Simulation summary

crystal	space group	method	remark	net magnetic moment μ [μB/atom]
Ti₂CuSn	P6₃/mmc	r2SCAN	the magnetic order is undecided	0.07
In₄Sb₃As	P4̄3m	HSE06+D3	-	0.00
MnRhAl₂	P4/mmm	r2SCAN	-	0.65
Hf₁₁N₁₂	R3̄m	r2SCAN	-	0.00
Mg₃MoN₄	P2₁/m	r2SCAN	-	0.00
Na₄Mn₂Sc₃RhS₁₀	P3m1	r2SCAN	-	0.00
TlFeTe₂	I4̄2d	r²SCAN+rVV10	-	0.00
Ti2NbC3	Pnma	r2SCAN	-	0.00
Fe₂CuGe	P6₃/mcm	r2SCAN	-	1.30
V₂SiSe₅	P1̄	r²SCAN+rVV10	the magnetic order is undecided	0.50
CuBi₃	Cmce	r²SCAN+rVV10	-	0.00
Ag3ScGeO5	Cc	r2SCAN	-	0.00
NaBi₂	C2/m	r²SCAN+rVV10	-	0.00
ZnSnSb₂	Pmma	r²SCAN+rVV10	-	0.00
MnSeO₄	Cmcm	r²SCAN+U+rVV10	-	0.00
NiRh₄Bi₅	P6̄m2	r²SCAN+rVV10	-	0.00
MnPtO₄	I4₁md	BEEF-vdW	-	0.00
MnAu₂Sn₃	P4̄m2	r2SCAN	-	0.75
Zr4C3	Pm-3m	r2SCAN	-	0.00
MnVF7	C2/m	r²SCAN+U	the magnetic order is undecided	0.33
MnCo₂CuAl₄	Cmmm	r2SCAN	-	0.09
NiWSiO6	P21	r²SCAN+U	-	0.00
SrZnS2	Pca21	r2SCAN	-	0.00
PtSnF₇	C2	r²SCAN+rVV10	-	0.00
SrFeF₅	C2/c	r2SCAN	-	0.00
TiO₂	P6₃/mmc	r²SCAN+rVV10	-	0.00
BaTi₂Se₅	P3̄m1	r2SCAN	-	0.00
Sc₅Ge₂	P1̄	r2SCAN	-	0.00
Cr₆WO₁₂	R3̄	r2SCAN	-	0.00
Ga₃N₂	P3m1	r2SCAN	-	0.00
Sr₂LuMn₂FeO₉	P2₁/c	r²SCAN+U	-	0.73
IrVO₃	R3c	r²SCAN+U	-	0.40